DFT results

## diffusion of the pair of substitutional Si and a vacancy on Ta sites along the (0001) twin boundary in WC-type TaN
r2SCAN meta-GGA results
remark: not checked against measurements; not relaxed in its magnetic state
point-defect segregation energy from bulk TaN (negative if exothermic): -1.00 eV